Task: estimate the r²SCAN result for proustite (silver thioarsenite).
Answer: calculated density 5.41 g cm⁻³
As measured, it has a density of 5.6 g/cm³ (proustite, specific gravity, rounded).

Q: What does r²SCAN give for SrTiF6·2H2O (P21/c, monoclinic)?
A: The magnitude of e²qQ/h at the Ti site is 6.27 MHz and the highest-frequency Ti NQR line is 1.32 MHz.

Q: What does r²SCAN give for CaCuGa2Al (I-4m2, tetragonal)?
A: The ε″ (interband, 3 eV) is 12 and the ε″ (interband, 5 eV) is 6.9.

Task: estimate the r²SCAN result for ZrGeO4 (I41/amd).
Answer: shear modulus of elasticity 89.2 GPa, elastic modulus (E) 235 GPa, transverse contraction ratio 0.32, calculated density 5.35 g cm⁻³, bulk modulus 210 GPa and Ranganathan–Ostoja-Starzewski anisotropy index 1.1
As measured, ZrGeO4 (I41/a) has a bulk modulus of 238 GPa.

Q: What does r²SCAN give for La3ScMg2 (Cmmm, orthorhombic)?
A: The heat of formation is 0.0 eV per atom.

Q: What does r2SCAN+rVV10 give for N3H13S2O8 (C2/c, monoclinic)?
A: The heat of formation is -1.0 eV per atom.
Experiment gives it a formation enthalpy of -2207 kJ/mol, or -0.8798 eV/atom (298 K).

Task: estimate the r2SCAN+rVV10 shifted to the HSE06 gap result for C8H8O3S (P21/c, monoclinic).
Answer: energy at which direct absorption first reaches 1 per micrometre 4.17 eV, theoretical absorption edge offset above Eg 0.05 eV, energy at which direct absorption first reaches 10 per micrometre 4.51 eV, α_direct at λ = 589 nm 0.00 per μm and theoretical maximum power conversion efficiency of a 0.5 μm thick solar cell from direct absorption 0.0 %

Q: What does r2SCAN+rVV10 give for K2Li2TiSe4 (I-42m)?
A: The electric field gradient Vzz at K is 1.59 ×10²¹ V/m², the ηQ(K) is 0.96, the magnitude of e²qQ/h at the K site is 2.32 MHz, the highest-frequency K NQR line is 1.33 MHz, the electric field gradient Vzz at Li is -0.062 ×10²¹ V/m² and the ηQ(Li) is 0.63.

Task: estimate the r²SCAN result for Hf2AgZn6 (P6/mmm, hexagonal).
Answer: shortest Zn–Zn distance 2.49 Å, distance between the nearest silver and zinc atoms 2.90 Å and distance between the nearest hafnium and zinc atoms 2.92 Å

Q: What does r²SCAN give for ScPtAu2 (I4/mmm, tetragonal)?
A: The bare Drude plasma energy is 4.83 eV, the lowest bare plasma energy over all polarisations is 4.69 eV, the percentage of solar radiation absorbed by an opaque slab is 49 %, the luminous transmittance T_lum for a 10 nm thin film is 19 %, the hyperbolic window width is 0.00 eV and the average interband ε₂ between 800 and 2500 nm is 9.5.

Task: estimate the HSE06 result for C13H12O6 (P21, monoclinic).
Answer: theoretical energy band gap 5.0 eV

Q: What does r2SCAN shifted to the HSE06 gap give for Sr2YCu2AlO7 (Ima2)?
A: The energy at which direct absorption first reaches 1 per micrometre is 3.47 eV, the theoretical absorption edge offset above Eg is 0.70 eV, the energy at which direct absorption first reaches 10 per micrometre is 3.54 eV, the α_direct at λ = 589 nm is 0.00 per μm and the theoretical maximum power conversion efficiency of a 0.5 μm thick solar cell from direct absorption is 1.1 %.

Q: What does r2SCAN+rVV10 give for C9H25IN3NaO (C2/m)?
A: The energy above the ground-state hull is 106 meV atom⁻¹, the cohesive energy is 3.96 eV per atom, the calculated density is 1.54 g cm⁻³ and the formation energy E_f calculated with spin–orbit coupling (SOC) is -0.272 eV per atom.

Task: estimate the r2SCAN+rVV10 result for CsPuVS4 (P21/m, monoclinic).
Answer: saturation magnetisation μ_0M_s 0.37 T and spin polarisation at the Fermi level 100 %

Task: estimate the r2SCAN+rVV10 result for K2PbUTe4 (P2/m, monoclinic).
Answer: theoretical Eg^dir 0.79 eV and theoretical band-gap energy (incl. SOC) 0.36 eV

Task: estimate the r²SCAN result for Pt2Au3Zn4 (C2/m, monoclinic).
Answer: ε″ (interband, 0.5 eV) 56, ε″ (interband, 0.75 eV) 33, ε″ (interband, 1 eV) 29, ε″ (interband, 1.25 eV) 23, ε″ (interband, 1.5 eV) 15 and ε″ (interband, 2 eV) 11

Q: What does HSE06 give for HgH4Se (P-1, triclinic)?
A: The theoretical band-gap energy (incl. SOC) is 0.00 eV.

Task: estimate the r2SCAN+U+rVV10 result for C5H6N2NiO6 (P-1, triclinic).
Answer: distance between the nearest nickel and oxygen atoms 1.99 Å

Task: estimate the r²SCAN result for V2PtC (P63/mmc, hexagonal).
Answer: reflectance at 450 nm 56 %, reflectance at 550 nm 67 %, reflectance at 633 nm 68 % and reflectance at 650 nm 67 %

Task: estimate the r²SCAN result for tin-119 Mössbauer spectra of Au4InSn5 (Immm, orthorhombic).
Answer: average isomer shift relative to CaSnO3 or SnO2 2.40 mm/s

Q: What does r²SCAN give for LiNpS2 (I41/amd)?
A: The Np 6d PDOS per atom integrated over occupied states is 2.0, the Np 5f PDOS per atom integrated over occupied states is 4.2, the occupied Np 5f band center relative to the valence band maximum is -0.81 eV, the S 3p PDOS per atom integrated over occupied states is 4.7 and the occupied S 3p band center relative to the valence band maximum is -3.55 eV.

Q: What does HSE06 give for C7H7MnN7O (Cc)?
A: The theoretical Eg^dir is 2.51 eV.

Q: What does r²SCAN give for Sr2NiSn6 (Amm2)?
A: The ε″ (interband, 0.5 eV) is 42, the ε″ (interband, 0.75 eV) is 29, the ε″ (interband, 1 eV) is 32, the ε″ (interband, 1.25 eV) is 23, the ε″ (interband, 1.5 eV) is 18 and the ε″ (interband, 2 eV) is 15.

Task: estimate the r²SCAN result for Hf3Ni8Cu (R3m, rhombohedral).
Answer: Hf-5d N(EF) per eV per Hf atom 0.60, Ni-3d N(EF) per eV per Ni atom 0.64 and Cu-3d N(EF) per eV per Cu atom 0.10